ScCuZn2 (space group Cmcm)
functional: r2SCAN meta-GGA
electrons per atom (filled shells, Sc 3d): 2.1
band centre from the Fermi level (filled shells, Sc 3d): -1.89 eV
electrons per atom (filled shells, Cu 3d): 9.7
band centre from the Fermi level (filled shells, Cu 3d): -3.52 eV
electrons per atom (filled shells, Zn 3d): 10
band centre from the Fermi level (filled shells, Zn 3d): -7.41 eV

NbPd4In (space group C2/m)
functional: r2SCAN meta-GGA
electrons per atom (filled shells, Nb 4d): 4.0
band centre from the Fermi level (filled shells, Nb 4d): -2.62 eV
electrons per atom (filled shells, Pd 4d): 9.3
band centre from the Fermi level (filled shells, Pd 4d): -3.14 eV
electrons per atom (filled shells, In 5s): 1.0
band centre from the Fermi level (filled shells, In 5s): -6.58 eV

Ag3Zn2In2 (space group P-1)
functional: r2SCAN meta-GGA
electrons per atom (filled shells, In 5p): 2.8
band centre from the Fermi level (filled shells, In 5p): -3.32 eV

ZnSb2F8 (space group C2/m)
functional: r2SCAN+rVV10
electrons per atom (filled shells, Zn 3d): 10
band centre from the valence band top (filled shells, Zn 3d): -3.76 eV
electrons per atom (filled shells, Sb 5s): 1.7
band centre from the valence band top (filled shells, Sb 5s): -5.09 eV
electrons per atom (filled shells, Sb 5p): 1.1
band centre from the valence band top (filled shells, Sb 5p): -4.15 eV

Sr2MnRh4As3 (space group P-4m2)
functional: r2SCAN meta-GGA
electrons per atom (filled shells, As 4p): 3.8
band centre from the Fermi level (filled shells, As 4p): -4.13 eV

C10H12CdN10O12 (space group P-1)
functional: r2SCAN+rVV10
electrons per atom (filled shells, N 2p): 3.2
band centre from the valence band top (filled shells, N 2p): -5.79 eV
electrons per atom (filled shells, H 1s): 0.5
band centre from the valence band top (filled shells, H 1s): -7.49 eV

Ta2Ru5SnB2 (space group P4/mbm)
functional: r2SCAN meta-GGA
electrons per atom (filled shells, Sn 5p): 2.6
band centre from the Fermi level (filled shells, Sn 5p): -4.43 eV
electrons per atom (filled shells, B 2p): 2.4
band centre from the Fermi level (filled shells, B 2p): -4.68 eV

Ba2CdGa7 (space group P-4m2)
functional: r2SCAN meta-GGA
electrons per atom (filled shells, Ba 5p): 5.9
band centre from the Fermi level (filled shells, Ba 5p): -13.62 eV
electrons per atom (filled shells, Cd 4d): 9.9
band centre from the Fermi level (filled shells, Cd 4d): -9.18 eV
electrons per atom (filled shells, Ga 4s): 1.2
band centre from the Fermi level (filled shells, Ga 4s): -6.29 eV

SbO(AsO4) (space group P212121)
functional: r2SCAN meta-GGA
electrons per atom (filled shells, As 4p): 1.2
band centre from the valence band top (filled shells, As 4p): -4.99 eV
electrons per atom (filled shells, O 2p): 5.0
band centre from the valence band top (filled shells, O 2p): -2.45 eV

Rh6IrPt (space group P4/mmm)
functional: r2SCAN meta-GGA
electrons per atom (filled shells, Rh 4d): 8.1
band centre from the Fermi level (filled shells, Rh 4d): -3.13 eV
electrons per atom (filled shells, Ir 5d): 7.7
band centre from the Fermi level (filled shells, Ir 5d): -3.73 eV
electrons per atom (filled shells, Pt 5d): 8.8
band centre from the Fermi level (filled shells, Pt 5d): -3.89 eV

SrAg2GeTe4 (space group I222)
functional: r2SCAN+rVV10
electrons per atom (filled shells, Ag 4d): 9.9
band centre from the Fermi level (filled shells, Ag 4d): -4.64 eV
electrons per atom (filled shells, Ge 4s): 1.4
band centre from the Fermi level (filled shells, Ge 4s): -10.10 eV
electrons per atom (filled shells, Ge 4p): 2.5
electrons per atom (filled shells, Te 5s): 1.8

Tl2CaPaS4 (space group P2/m)
functional: r2SCAN+rVV10
electrons per atom (filled shells, Tl 6s): 1.9
band centre from the Fermi level (filled shells, Tl 6s): -5.96 eV
electrons per atom (filled shells, Tl 6p): 0.9
electrons per atom (filled shells, Pa 6d): 2.5
electrons per atom (filled shells, Pa 5f): 1.7
band centre from the Fermi level (filled shells, Pa 5f): -2.04 eV

Sr3Pd7Sb2 (space group P2/m)
functional: r2SCAN meta-GGA
electrons per atom (filled shells, Pd 4d): 9.5
band centre from the Fermi level (filled shells, Pd 4d): -2.76 eV
electrons per atom (filled shells, Sb 5s): 1.6
band centre from the Fermi level (filled shells, Sb 5s): -10.16 eV
electrons per atom (filled shells, Sb 5p): 3.6
band centre from the Fermi level (filled shells, Sb 5p): -3.60 eV

C16H12ClNO2S (space group Cc)
functional: r2SCAN+rVV10
electrons per atom (filled shells, C 2p): 2.7
band centre from the valence band top (filled shells, C 2p): -5.22 eV
electrons per atom (filled shells, H 1s): 0.7
band centre from the valence band top (filled shells, H 1s): -6.01 eV
electrons per atom (filled shells, O 2p): 4.6
band centre from the valence band top (filled shells, O 2p): -3.84 eV

Ba3ZnIn3 (space group C2/m)
functional: r2SCAN meta-GGA
electrons per atom (filled shells, Ba 5p): 6.0
band centre from the Fermi level (filled shells, Ba 5p): -14.17 eV
electrons per atom (filled shells, Zn 3d): 10
band centre from the Fermi level (filled shells, Zn 3d): -7.24 eV
electrons per atom (filled shells, In 5s): 1.5
band centre from the Fermi level (filled shells, In 5s): -5.04 eV

MnS2 (manganese disulfide) (space group P21/c)
functional: r2SCAN meta-GGA
electrons per atom (filled shells, Mn 3d): 5.9
band centre from the valence band top (filled shells, Mn 3d): -1.64 eV
electrons per atom (filled shells, S 3p): 4.3
band centre from the valence band top (filled shells, S 3p): -4.70 eV

Lu(CH3ON)2(HCO2)3 (space group C2)
functional: r2SCAN meta-GGA
electrons per atom (filled shells, N 2p): 4.1
band centre from the valence band top (filled shells, N 2p): -5.27 eV
electrons per atom (filled shells, H 1s): 0.7
band centre from the valence band top (filled shells, H 1s): -6.07 eV
electrons per atom (filled shells, Lu 5d): 1.2
band centre from the valence band top (filled shells, Lu 5d): -4.13 eV

Zr3As (space group P42/n)
functional: r2SCAN meta-GGA
electrons per atom (filled shells, Zr 4d): 3.1
band centre from the Fermi level (filled shells, Zr 4d): -1.58 eV
electrons per atom (filled shells, As 4s): 1.5
band centre from the Fermi level (filled shells, As 4s): -11.85 eV
electrons per atom (filled shells, As 4p): 3.7
band centre from the Fermi level (filled shells, As 4p): -4.08 eV

Rb2Ti(IO3)6 (space group R-3)
functional: r2SCAN meta-GGA
electrons per atom (filled shells, Rb 4p): 6.0
band centre from the valence band top (filled shells, Rb 4p): -8.10 eV
electrons per atom (filled shells, Ti 3d): 1.9
band centre from the valence band top (filled shells, Ti 3d): -3.55 eV
electrons per atom (filled shells, I 5p): 2.2
band centre from the valence band top (filled shells, I 5p): -5.01 eV

LaNiAgSi2 (space group P4/nmm)
functional: r2SCAN meta-GGA
electrons per atom (filled shells, La 5d): 2.4
band centre from the Fermi level (filled shells, La 5d): -2.77 eV
electrons per atom (filled shells, La 4f): 0.2
band centre from the Fermi level (filled shells, La 4f): -1.97 eV
electrons per atom (filled shells, Ni 3d): 8.8
band centre from the Fermi level (filled shells, Ni 3d): -2.40 eV

C14H20N2O3S (space group P-1)
functional: r2SCAN+rVV10
electrons per atom (filled shells, N 2p): 3.3
band centre from the valence band top (filled shells, N 2p): -4.23 eV
electrons per atom (filled shells, S 3p): 1.3
band centre from the valence band top (filled shells, S 3p): -7.34 eV

Ru4PdGa5 (space group P4/mmm)
functional: r2SCAN meta-GGA
electrons per atom (filled shells, Ru 4d): 7.5
band centre from the Fermi level (filled shells, Ru 4d): -2.11 eV
electrons per atom (filled shells, Pd 4d): 9.3
band centre from the Fermi level (filled shells, Pd 4d): -3.72 eV
electrons per atom (filled shells, Ga 4s): 0.9
band centre from the Fermi level (filled shells, Ga 4s): -7.61 eV

Y3AlGe2 (space group Pnma)
functional: r2SCAN meta-GGA
electrons per atom (filled shells, Y 4d): 2.1
band centre from the Fermi level (filled shells, Y 4d): -1.86 eV
electrons per atom (filled shells, Al 3p): 2.2
band centre from the Fermi level (filled shells, Al 3p): -3.37 eV
electrons per atom (filled shells, Ge 4s): 1.3
band centre from the Fermi level (filled shells, Ge 4s): -8.82 eV

FeAsO2Cl (space group P21/m)
functional: r2SCAN+U
electrons per atom (filled shells, O 2p): 5.0
band centre from the valence band top (filled shells, O 2p): -4.38 eV
electrons per atom (filled shells, Cl 3p): 5.6
band centre from the valence band top (filled shells, Cl 3p): -3.20 eV